Task: estimate the LAK on r2SCAN geometries result for an O atom (bonded to 2 In, 1 Ga and 1 Zn at 1.92 to 2.27 Å) in a-InGaZnO4 obtained at a quenching rate of 3 K ps⁻¹ (defect-free, quenched sample 8) (remark: such values missed their lab check; a learned potential made the glass).
Answer: quadrupole coupling C_Q of ¹⁷O 1.27 MHz